DFT results

## rock-salt HfC [Fm-3m], substitutional platinum impurity at the hafnium site, 1 in every 16 substituted
r²SCAN results
substitution energy: 5.22 eV

## Zn2TaNb3N8 [R-3m]
r²SCAN results
volume: 11.8 Å³/atom

## KTlCdSnTe4 [I222], (010) surface, slab thickness = 16.8 Å
PBEsol results
surface energy: 0.19 J/m2

## SrMg11Ni [C2/m]
LDA results
density of states within about 0.4 eV of the Fermi level: 0.552 states/eV per atom

## Cu7GaAl4 [P-1], neutral Al vacancy (next to 3 Al, 8 Cu and 1 Ga), 24-atom cell, from the pure elements
MACE-MPA-0 (machine-learned potential) results
formation energy: 0.82 eV

## Pd8SeS [P-4]
MS0 results
remark: doubtful: it includes the strain energy of another functional's geometry
energy of mixing from Pd4Se and Pd4S in the P-421c structure: 1.762 meV/atom

## Ba3HfSn2O9 [P-3m1]
LDA results
calculated widest gap near the Fermi level: 2.563 eV
calculated gap between filled and empty levels: 2.563 eV

## Ta2GaC MAX phase [P63/mmc], Pb substituting for Ga, 1 in 8
r²SCAN results
density of states within about 0.4 eV of the Fermi level: 0.361 states/eV per atom

## Ba9SrCa2 [P4/mmm], neutral Sr-on-Ba antisite (site 2 of 4), 24-atom cell
r²SCAN results
mean outward shift of the defect site's first shell of neighbours: -0.032 Å
largest shift of a host atom: 0.052 Å

## Mn2Fe3Al3 [Immm]
r²SCAN results
density of states within about 0.4 eV of the Fermi level: 0.756 states/eV per atom

## Sr3HfFe2O9 [P-3m1], substitutional manganese impurity at the iron site, 1 in every 6 substituted
r²SCAN results
lattice constant a: 5.541 Å
lattice constant c: 6.813 Å
mean distance from the doped site to its 6 nearest neighbours: 1.912 Å
change in volume per atom: -0.098 %

## Si8Ge5Sn3 [P3m1]
r²SCAN results
lattice constant a: 4.031 Å
lattice constant c: 26.65 Å